Computed values

formula	space group	functional	DOS near E_F (about ±0.2 eV) [states/eV per atom]	average Fermi velocity [10⁵ m/s]
LaI	P63/mmc	LDA	0.546	3.996